First-principles data

* InGaZnO4 (amorphous, quench rate = 3 K/ps), O atom (of those within 4 Å) whose 1s level changes most at an O vacancy holding two H (charge 0): LAK on r2SCAN geometries (remark: such values missed their lab check; a learned potential made the glass; some sites include a lasting rearrangement of the glass) average absolute ¹⁷O quadrupole coupling constant C_Q for 8 sites 4.20 MHz, 8-site minimum of the magnitude of C_Q = eQV_zz/h for O-17 2.03 MHz, ¹⁷O NMR quadrupolar coupling magnitude abs(C_Q), highest of 8 sites 5.73 MHz, standard deviation (1σ) of the magnitude of the ¹⁷O quadrupolar coupling constant C_Q over 8 sites 1.44 MHz